First-principles data

compound, space group, system, method, remark, result
monoclinic gallia, -, "Zn on the Ga site, lowest-energy structure taken separately for each charge", HSEsol, the supercell may bias an open shell's anisotropy; not checked against measurements, slope of the formation energy with tensile biaxial strain in the (001) plane (charge 0) -51 meV/%; slope of the formation energy with tensile strain under uniaxial stress along [100] (charge 0) -7 meV/%
cubic yttrium(III) oxide, #206, "pair made of N on the O site and an O-site vacancy, lowest-energy structure taken separately for each charge", DFT-r2SCAN, the supercell may bias an open shell's anisotropy; not checked against measurements, "slope of the formation energy with tensile biaxial strain in the (001) plane (charge 0, minimum over orientations) -42 meV/%; slope of the formation energy with tensile biaxial strain in the (001) plane (charge 0, maximum over orientations) -24 meV/%; slope of the formation energy with tensile strain under uniaxial stress along [110] (charge 0, minimum over orientations) -35 meV/%; slope of the formation energy with tensile strain under uniaxial stress along [110] (charge 0, maximum over orientations) 6 meV/%"
anatase titanium(IV) oxide, #141, "Ge on the Ti site, lowest-energy structure taken separately for each charge", DFT-HSE06, the supercell may bias an open shell's anisotropy; not checked against measurements, "slope of the formation energy with tensile biaxial strain in the (001) plane (charge +1, Fermi level at the valence band top) 36 meV/%; slope of the formation energy with tensile strain under uniaxial stress along [100] (charge +1, Fermi level at the valence band top, minimum over orientations) -3 meV/%; slope of the formation energy with tensile strain under uniaxial stress along [100] (charge +1, Fermi level at the valence band top, maximum over orientations) 32 meV/%"
hexagonal lanthanum(III) oxide, -, "pair made of N on the O site and a La-site vacancy, lowest-energy structure taken separately for each charge", DD-r2SCAN, the supercell may bias an open shell's anisotropy; not checked against measurements, "slope of the formation energy with tensile biaxial strain in the (001) plane (charge +1, Fermi level at the valence band top) 102 meV/%; slope of the formation energy with tensile strain under uniaxial stress along [100] (charge +1, Fermi level at the valence band top, minimum over orientations) 8 meV/%; slope of the formation energy with tensile strain under uniaxial stress along [100] (charge +1, Fermi level at the valence band top, maximum over orientations) 25 meV/%"
InGaZnO4 (indium gallium zinc oxide), #10, "pair made of N on the O site and a Ga-site vacancy, ordered cations, ground-state configuration in each charge state", DFT-HSE06, the pair may not be bound; the supercell may bias an open shell's anisotropy; not checked against measurements, "slope of the formation energy with tensile biaxial strain in the (001) plane (charge -3, Fermi level at the valence band top) -268 meV/%; slope of the formation energy with tensile strain under uniaxial stress along [100] (charge -3, Fermi level at the valence band top) -39 meV/%"
baddeleyite-type hafnium dioxide, -, "Fe on the Hf site, lowest-energy structure taken separately for each charge", DFT-HSE06, the supercell may bias an open shell's anisotropy; not checked against measurements, "slope of the formation energy with tensile biaxial strain in the (001) plane (charge -1, Fermi level at the valence band top) 36 meV/%; slope of the formation energy with tensile strain under uniaxial stress along [100] (charge -1, Fermi level at the valence band top) -23 meV/%"
monoclinic ZrO2, P21/c, "Os on Zr's site, in its lowest form at each charge", DD-r2SCAN, the supercell may bias an open shell's anisotropy; not checked against measurements, "slope of the formation energy with tensile biaxial strain in the (001) plane (charge -1, Fermi level at the valence band top) 22 meV/%; slope of the formation energy with tensile strain under uniaxial stress along [100] (charge -1, Fermi level at the valence band top) -56 meV/%"
alpha-quartz germanium oxide, -, "B on the Ge site, lowest-energy structure taken separately for each charge", DFT-r2SCAN, the supercell may bias an open shell's anisotropy; not checked against measurements, "slope of the formation energy with tensile biaxial strain in the (001) plane (charge 0) 28 meV/%; slope of the formation energy with tensile strain under uniaxial stress along [100] (charge 0, minimum over orientations) -1 meV/%; slope of the formation energy with tensile strain under uniaxial stress along [100] (charge 0, maximum over orientations) 24 meV/%"
cubic scandium(III) oxide, -, "N on the O site, lowest-energy structure taken separately for each charge", DFT-r2SCAN, the supercell may bias an open shell's anisotropy; not checked against measurements, "slope of the formation energy with tensile biaxial strain in the (001) plane (charge 0, minimum over orientations) -43 meV/%; slope of the formation energy with tensile biaxial strain in the (001) plane (charge 0, maximum over orientations) -4 meV/%; slope of the formation energy with tensile strain under uniaxial stress along [110] (charge 0, minimum over orientations) -27 meV/%; slope of the formation energy with tensile strain under uniaxial stress along [110] (charge 0, maximum over orientations) 2 meV/%"
α-quartz silicon(IV) oxide, -, "Fe on the Si site, lowest-energy structure taken separately for each charge", HSEsol, the supercell may bias an open shell's anisotropy; not checked against measurements, "slope of the formation energy with tensile biaxial strain in the (001) plane (charge 0) -13 meV/%; slope of the formation energy with tensile strain under uniaxial stress along [100] (charge 0, minimum over orientations) -11 meV/%; slope of the formation energy with tensile strain under uniaxial stress along [100] (charge 0, maximum over orientations) 6 meV/%"
theta-aluminium oxide, -, "pair made of an Al-site vacancy and a H interstitial, lowest-energy structure taken separately for each charge", DFT-HSE06, the supercell may bias an open shell's anisotropy; not checked against measurements, "slope of the formation energy with tensile biaxial strain in the (001) plane (charge -1, Fermi level at the valence band top) 180 meV/%; slope of the formation energy with tensile strain under uniaxial stress along [100] (charge -1, Fermi level at the valence band top) 15 meV/%"
HfZrO4, Pc, "Ta on Hf's site, an ordered alloy, in its lowest form at each charge", DFT-HSE06, the supercell may bias an open shell's anisotropy; not checked against measurements, "slope of the formation energy with tensile biaxial strain in the (001) plane (charge -1, Fermi level at the valence band top) -5 meV/%; slope of the formation energy with tensile strain under uniaxial stress along [100] (charge -1, Fermi level at the valence band top) 32 meV/%"
Si2N2O (disilicon dinitride oxide), #36, "pair made of B on the Si site and a H interstitial, lowest-energy structure taken separately for each charge", DD-r2SCAN, the supercell may bias an open shell's anisotropy; not checked against measurements, "slope of the formation energy with tensile biaxial strain in the (001) plane (charge +1, Fermi level at the valence band top) 230 meV/%; slope of the formation energy with tensile strain under uniaxial stress along [100] (charge +1, Fermi level at the valence band top) 98 meV/%"
HfSiO4, I41/amd, "Y on Hf's site, in its lowest form at each charge", DD-r2SCAN, the supercell may bias an open shell's anisotropy; not checked against measurements, "slope of the formation energy with tensile biaxial strain in the (001) plane (charge 0) -172 meV/%; slope of the formation energy with tensile strain under uniaxial stress along [100] (charge 0, minimum over orientations) -87 meV/%; slope of the formation energy with tensile strain under uniaxial stress along [100] (charge 0, maximum over orientations) -76 meV/%"
Si (elemental silicon), -, "pair made of a substitutional Te atom and a F interstitial, lowest-energy structure taken separately for each charge", DD-r2SCAN, "unreliable, as a carrier is only weakly bound", "slope of the formation energy with tensile biaxial strain in the (001) plane (charge 0) -158 meV/%; slope of the formation energy with tensile strain under uniaxial stress along [110] (charge 0, minimum over orientations) -88 meV/%; slope of the formation energy with tensile strain under uniaxial stress along [110] (charge 0, maximum over orientations) -60 meV/%"
β-trisilicon tetranitride, -, "pair made of C on the N site and P on the Si site, lowest-energy structure taken separately for each charge", DFT-HSE06, the supercell may bias an open shell's anisotropy; not checked against measurements, "slope of the formation energy with tensile biaxial strain in the (001) plane (charge +1, Fermi level at the valence band top) -120 meV/%; slope of the formation energy with tensile strain under uniaxial stress along [100] (charge +1, Fermi level at the valence band top, minimum over orientations) -50 meV/%; slope of the formation energy with tensile strain under uniaxial stress along [100] (charge +1, Fermi level at the valence band top, maximum over orientations) -27 meV/%"
rutile SnO2, P42/mnm, "N on O's site next to N on O's site, in its lowest form at each charge", DD-r2SCAN, the supercell may bias an open shell's anisotropy; not checked against measurements, "slope of the formation energy with tensile biaxial strain in the (001) plane (charge -1, Fermi level at the valence band top) -102 meV/%; slope of the formation energy with tensile strain under uniaxial stress along [100] (charge -1, Fermi level at the valence band top, minimum over orientations) -31 meV/%; slope of the formation energy with tensile strain under uniaxial stress along [100] (charge -1, Fermi level at the valence band top, maximum over orientations) -10 meV/%"
Cu2O, Pn-3m, "N on O's site, in its lowest form at each charge", DFT-r2SCAN, the supercell may bias an open shell's anisotropy; not checked against measurements, "slope of the formation energy with tensile biaxial strain in the (001) plane (charge +1, Fermi level at the valence band top, minimum over orientations) -23 meV/%; slope of the formation energy with tensile biaxial strain in the (001) plane (charge +1, Fermi level at the valence band top, maximum over orientations) 44 meV/%; slope of the formation energy with tensile strain under uniaxial stress along [110] (charge +1, Fermi level at the valence band top, minimum over orientations) -12 meV/%; slope of the formation energy with tensile strain under uniaxial stress along [110] (charge +1, Fermi level at the valence band top, maximum over orientations) 9 meV/%"
bixbyite In2O3, Ia-3, "Cu on In's site, in its lowest form at each charge", DFT-r2SCAN, the supercell may bias an open shell's anisotropy; not checked against measurements, "slope of the formation energy with tensile biaxial strain in the (001) plane (charge 0) 88 meV/%; slope of the formation energy with tensile strain under uniaxial stress along [110] (charge 0, minimum over orientations) 23 meV/%; slope of the formation energy with tensile strain under uniaxial stress along [110] (charge 0, maximum over orientations) 37 meV/%"
CaF2 (calcium difluoride), #225, "calcium–fluorine divacancy, lowest-energy structure taken separately for each charge", DFT-r2SCAN, the supercell may bias an open shell's anisotropy; not checked against measurements, "slope of the formation energy with tensile biaxial strain in the (001) plane (charge -2, Fermi level at the valence band top) -137 meV/%; slope of the formation energy with tensile strain under uniaxial stress along [110] (charge -2, Fermi level at the valence band top, minimum over orientations) -39 meV/%; slope of the formation energy with tensile strain under uniaxial stress along [110] (charge -2, Fermi level at the valence band top, maximum over orientations) -34 meV/%"